According to r²SCAN ΔSCF on r²SCAN+rVV10 geometries, a surface Ir atom (bonded to 9 Ir, and to Cl of the adsorbate; 1.2 Å below the adsorbate-free surface's top heavy atom; one of 2 alike) beside intact adsorbed TiCl4 on Ir(111), with a quarter layer of O in fcc hollows (2×2) (coverage 0.98 per nm²) (remark: its lab check passed, but had no case like this) has a core-level Ir 4f7/2 binding energy (from the Fermi level, calibrated to one measured line) of 60.49 eV, a core-level Ir 4f7/2 binding-energy shift (relative to the substrate's own line) of -0.32 eV, an initial-state part of the Ir 4f7/2 shift (relative to the substrate's own line) of -0.38 eV and a final-state (screening) part of the Ir 4f7/2 shift (relative to the substrate's own line) of 0.06 eV.